First-principles data

Li-La-Bi compound LiLaBi2 in P4/nmm, No. 129, r2SCAN-optimized geometry; HSE06 (remark: without dispersion, so weakly bound layers or chains may lie too far apart); (ρ₀λ)_a, constant mean free path 22.1 ×10⁻¹⁶ Ω m²; ρ₀λ product along c (constant mean free path approximation) 155 ×10⁻¹⁶ Ω m²; ρλ (constant λ, from direction-averaged σ) 31.0 ×10⁻¹⁶ Ω m²
bulk cobalt in P63/mmc, etch reaction Co(s) + 4 PF3(g) → Co(PF3)4(g); r2SCAN+rVV10 (remark: a structure isn't fully relaxed); ΔE_rxn per atom removed (overall reaction) -1.90 eV